{"compound": "MnPt15", "space_group": "Pm-3m", "method": "SevenNet-l3i5 (machine-learned potential)", "heat of formation [eV/atom]": 0.00}
{"compound": "tetragonal BaCuGa3 intermetallic", "space_group": "I4mm", "method": "DFT-PBEsol", "electronic DOS in a window of about ±0.2 eV centered on the Fermi energy [states/eV per atom]": 0.418}